First-principles data

Task: estimate the derived from AMSET without the carriers' screening of phonons (r2SCAN's bands fitted to HSE06's, with spin-orbit coupling), and from the phonons' Boltzmann equation (r2SCAN) result for MgSiAsP (I212121, no. 24).
Answer: ZT_max (p-type, T = 900 K, κ_ph scaled from 300 K) 0.268

Task: estimate the derived from AMSET without the carriers' screening of phonons (r2SCAN's bands fitted to HSE06's, with spin-orbit coupling), and from the phonons' Boltzmann equation (r2SCAN) result for Ba4PdO6 (R-3c, no. 167).
Answer: ZT_max (p-type, T = 900 K, κ_ph scaled from 300 K) 0.104

Task: estimate the derived from AMSET without the carriers' screening of phonons (r2SCAN's bands fitted to HSE06's, with spin-orbit coupling), and from the phonons' Boltzmann equation (r2SCAN) result for chalcopyrite MgSnP2.
Answer: ZT_max (p-type, T = 900 K, κ_ph scaled from 300 K) 0.382

Task: estimate the derived from AMSET without the carriers' screening of phonons (r2SCAN's bands fitted to HSE06's, with spin-orbit coupling), and from the phonons' Boltzmann equation (r2SCAN) result for LaPaS4 (R-3m, no. 166).
Answer: ZT_max (p-type, T = 900 K, κ_ph scaled from 300 K) 0.61

Q: What does derived from AMSET without the carriers' screening of phonons (r2SCAN's bands fitted to HSE06's, with spin-orbit coupling), and from the phonons' Boltzmann equation (r2SCAN+rVV10) give for Na2ZnSiTe4 (I-42m, no. 121)?
A: The ZT_max (p-type, T = 900 K, κ_ph scaled from 300 K) is 1.77.

Task: estimate the derived from AMSET without the carriers' screening of phonons (r2SCAN's bands fitted to HSE06's, with spin-orbit coupling), and from the phonons' Boltzmann equation (r2SCAN+rVV10) result for MgTeO4 (P2/c).
Answer: ZT_max (p-type, T = 900 K, κ_ph scaled from 300 K) 0.0428

Task: estimate the derived from AMSET without the carriers' screening of phonons (r2SCAN's bands fitted to HSE06's, with spin-orbit coupling), and from the phonons' Boltzmann equation (r2SCAN) result for BeSnP2 (I-42d, no. 122).
Answer: ZT_max (p-type, T = 900 K, κ_ph scaled from 300 K) 0.381

Q: What does derived from AMSET without the carriers' screening of phonons (r2SCAN's bands fitted to HSE06's, with spin-orbit coupling), and from the phonons' Boltzmann equation (r2SCAN) give for Mg2ZnTe3 (Cc, no. 9)?
A: The ZT_max (p-type, T = 900 K, κ_ph scaled from 300 K) is 0.297.